(0001) surface of β-Si<sub>3</sub>N<sub>4</sub> with OH and NH coverages of 6.0 and 6.0 nm⁻², surface O atom (bonded to Si, and to B of the adsorbate; accepting 2 H bonds from N; 0.1 Å below the adsorbate-free surface's top heavy atom) beside intact adsorbed BCl3, coverage 0.67 per nm² | PBEsol ΔSCF on r2SCAN+rVV10 geometries (remark: its lab check passed, but had no case like this; the surface is metastable, as it has a lower form; a bond of the surface opens) | core-level O 1s binding energy (from the vacuum level of the adsorbate-free surface, calibrated to one measured line): 537.34 eV
individual Pd atom on the (110) surface of Cu | transition-state theory on r2SCAN+rVV10 (remark: this method missed its lab check on barriers; the prefactor is assumed, and may be tenfold off) | rate per path of exchange with a surface atom (25 °C): 320000 s⁻¹ | rate per path of exchange with a surface atom (100 °C): 7.4e+06 s⁻¹ | rate per path of exchange with a surface atom (250 °C): 2.7e+08 s⁻¹ | rate per path of exchange with a surface atom (400 °C): 2e+09 s⁻¹